DFT-r2SCAN run on BaSrTa2O7 [Immm], neutral Ta vacancy, Ta-rich finished: formation energy E_f = 15.63 eV
DFT-r2SCAN run on CaGe₂O₅(110) slab [P-1, #2], terminated by 2 O over O finished: outward relaxation of surface O atoms relative to the slab center = -0.15 angstrom